| formula | symmetry | functional | remark | formation energy referenced to the Pm phases of Hf3TaS2Te5Se and Ti3TaS2Te5Se [meV atom⁻¹] |
|---|---|---|---|---|
| Hf2TiTaS2Te5Se | Pm | TPSS | doubtful: it includes the strain energy of another functional's geometry | -6.095 |